compound, case, theory, remark, electron-impact TICS at 70 eV [Å²], electron-impact TICS at 100 eV [Å²], electron-impact TICS at 200 eV [Å²], electron-impact TICS at 500 eV [Å²], electron-impact TICS at 1000 eV [Å²]
gaseous RuH2(CO)4, name: tetracarbonyldihydridoruthenium, binary-encounter-Bethe (BEB) theory on G0W0 levels//ωB97X-D3(BJ), not checked against measurements, 17.8, 18.0, 15.2, 9.40, 5.82